1. near-interface O vacancy complexed with 2 H atoms at HfSiO$_{4}$/Si(001), in amorphous HfSiO$_{4}$, 0.4 Å from interface 1, where the upper (001) face of Si meets HfSiO$_{4}$: HISS (remark: one site in one model; not checked against measurements) binding energy (positive if bound) relative to 2 free H atoms (charge +1 before and after) 4.19 eV
2. V_O–2H complex near the a-SiO$_{2}$/β-Ga$_{2}$O$_{3}$($\bar{2}$01) interface, 1.0 Å on the β-Ga$_{2}$O$_{3}$ side of interface 1: DFT (r2SCAN) (remark: one site in one model; the passivant doesn't stay bonded at the defect; includes a wider rearrangement of the stack; not checked against measurements) binding energy (positive if bound) relative to 2 free H atoms (Fermi level at the VBM of β-Ga2O3) 8.08 eV
3. Si vacancy with added 2 H near the interface of SiO2 on the polar faces of 4H-SiC, 0.7 Å inside 4H-SiC from interface 1, SiO$_{2}$/4H-SiC on the (0001) Si face: DFT (r2SCAN) (remark: one site in one model; the defect moves or rebonds away from this site; includes a wider rearrangement of the stack; a broken-symmetry spin state; not checked against measurements) binding energy (positive if bound) relative to 2 free H atoms (charge 0 before and after) 7.51 eV, binding energy (positive if bound) relative to 2 free H atoms (Fermi level at the VBM of 4H-SiC) 5.04 eV
4. O vacancy plus 2 H near the a-HfO$_{2}$/a-SiO$_{2}$ heterointerface, model 2, depth in a-HfO$_{2}$ = 1.0 Å, relative to interface 1: hybrid DFT (HSE06) (remark: one site in one model; not checked against measurements) binding energy (positive if bound) relative to 2 free H atoms (charge +1 before and after) 4.00 eV, binding energy (positive if bound) relative to 2 free H atoms (charge 0 before and after) 6.11 eV, binding energy (positive if bound) relative to 2 free H atoms (Fermi level at the CBM of amorphous HfO2) 6.11 eV